compound & space group & system & functional & Li s-projected share of the lowest unoccupied states of the isolated monolayer [%] & O s-projected share of the lowest unoccupied states of the isolated monolayer [%] & O p contribution to the monolayer conduction band minimum [%] & P s-projected share of the lowest unoccupied states of the isolated monolayer [%] & P p contribution to the monolayer conduction band minimum [%] \\
\hline
LiPO$_3$ & Pbcm, orthorhombic & orbitals: Li O P & r²SCAN+D4 & 46 & 27 & 4 & 12 & 4 \\